Simulation summary

Calculations on the GaSiO3(11-20) surface (P-31m, trigonal) (thickness t = 9.4 Å) with PET-OMAD-S (machine-learned potential) yield a surface energy of 1.18 J/m².
With PBEsol, we obtain for the MgPbS2(11-20) surface (R-3m, rhombohedral) (thickness t = 5.8 Å) a surface energy of 0.74 J/m².
With SevenNet-l3i5 (machine-learned potential), we obtain for the BaMnP(100) surface (P4/nmm, tetragonal) (thickness t = 5.7 Å) a surface energy of 0.49 J/m².
Calculations on the MgCu2O3(010) surface (Pmmn, orthorhombic) (thickness t = 18.7 Å) with PBEsol yield a surface energy of 1.42 J/m².
With HSE06, we obtain for the AuCu2(001) surface (I4_1/amd, tetragonal) (thickness t = 23.0 Å) (remark: doubtful: it includes the strain energy of another functional's geometry) a surface energy of 1.10 J/m².
Calculations on the Mg2Pt3Pd8(010) surface (P-1, triclinic) (thickness t = 5.9 Å) with HSE06 (remark: doubtful: it includes the strain energy of another functional's geometry) yield a surface energy of 1.58 J/m².
With r²SCAN+rVV10, we obtain for the Fe4Ni(10-11) surface (R-3m, rhombohedral) (thickness t = 4.2 Å) a surface energy of 2.67 J/m².
Calculations on the (100) surface of K2NaNbO4 (I-4) (5.7 Å film) with HSE06 (remark: doubtful: it includes the strain energy of another functional's geometry) yield a surface energy of 0.19 J/m².
Calculations on the SrPtH4(001) surface (Immm, orthorhombic) (thickness t = 3.5 Å) with vdW-DF3-opt1 yield a surface energy of 0.42 J/m².
With r²SCAN+SOC, we obtain for the HfIrSn(110) surface (F-43m, cubic) (thickness t = 4.5 Å) (remark: doubtful: it includes the strain energy of another functional's geometry) a surface energy of 1.72 J/m².
With r2SCAN, we obtain for the (110) surface of MgCdTe2 (Pmc21) (15.8 Å film) a surface energy of 0.30 J/m².
With r²SCAN+SOC, we obtain for the (010) surface of Cs2Cu2SSe (Amm2) (5.4 Å film) (remark: doubtful: it includes the strain energy of another functional's geometry) a surface energy of 0.21 J/m².
Calculations on the (100) surface of Ga3AlP3As (Pmm2) (9.7 Å film) with PBEsol yield a surface energy of 0.87 J/m².
With PET-OMat-S (machine-learned potential), we obtain for the BaPd2Ge(11-20) surface (P6_3/mmc, hexagonal) (thickness t = 6.6 Å) a surface energy of 0.68 J/m².
Calculations on the Ba2NF(10-10) surface (R-3m, rhombohedral) (thickness t = 10.2 Å) with r2SCAN yield a surface energy of 0.78 J/m².
Calculations on the ZrRhCuSi2(100) surface (I-4m2, tetragonal) (thickness t = 5.6 Å) with SG4 (remark: doubtful: it includes the strain energy of another functional's geometry) yield a surface energy of 2.44 J/m².
With PET-OMAD-S (machine-learned potential), we obtain for the (001) surface of LaPtGe2 (Cmcm) (11.0 Å film) a surface energy of 0.90 J/m².
With HSE06, we obtain for the In8Al(100) surface (I4/mmm, tetragonal) (thickness t = 5.1 Å) (remark: doubtful: it includes the strain energy of another functional's geometry) a surface energy of 0.46 J/m².
With mBEEF, we obtain for the (110) surface of SnSe (I4/mmm) (12.1 Å film) (remark: doubtful: it includes the strain energy of another functional's geometry) a surface energy of 0.11 J/m².
With PBEsol, we obtain for the LuNiAl2(001) surface (Cmcm, orthorhombic) (thickness t = 13.5 Å) a surface energy of 2.01 J/m².
Calculations on the VMnCoSi(110) surface (F-43m, cubic) (thickness t = 5.9 Å) with vdW-DF (remark: doubtful: it includes the strain energy of another functional's geometry) yield a surface energy of 2.07 J/m².
Calculations on the Rb2NaRhBr6(11-20) surface (P-3m1, trigonal) (thickness t = 11.0 Å) with r2SCAN yield a surface energy of 0.16 J/m².
With r²SCAN+SOC, we obtain for the TiIrPdCu(110) surface (F-43m, cubic) (thickness t = 4.3 Å) (remark: doubtful: it includes the strain energy of another functional's geometry) a surface energy of 1.98 J/m².
Calculations on the SrRhGa(101) surface (P4/nmm, tetragonal) (thickness t = 11.2 Å) with r2SCAN yield a surface energy of 1.06 J/m².
Calculations on the Rb2SrSn2Se4(010) surface (C2/m, monoclinic) (thickness t = 8.4 Å) with HISS (remark: doubtful: it includes the strain energy of another functional's geometry) yield a surface energy of 0.23 J/m².
With PBEsol, we obtain for the BaAg2GeS4(001) surface (I222, orthorhombic) (thickness t = 4.0 Å) a surface energy of 0.39 J/m².
Calculations on the NiAgCu2(100) surface (I4/mmm, tetragonal) (thickness t = 9.3 Å) with EAM (force field) yield a surface energy of 1.34 J/m².
With PET-OMat-S (machine-learned potential), we obtain for the (100) surface of Z-phase TaCrN (P4/nmm) (7.5 Å film) a surface energy of 2.89 J/m².
Calculations on the RhPtGe(110) surface (F-43m, cubic) (thickness t = 8.1 Å) with r²SCAN+SOC yield a surface energy of 1.69 J/m².
With LDA, we obtain for the (10-11) surface of Ti2Au2C (R-3m) (10.5 Å film) (remark: doubtful: it includes the strain energy of another functional's geometry) a surface energy of 2.13 J/m².
Calculations on the Nb4VMn5(110) surface (P4/mmm, tetragonal) (thickness t = 6.3 Å) with r²SCAN+rVV10 (remark: doubtful) yield a surface energy of 2.45 J/m².
Calculations on the FeB-type TiB(110) surface (thickness t = 8.1 Å) with PBEsol yield a surface energy of 3.45 J/m².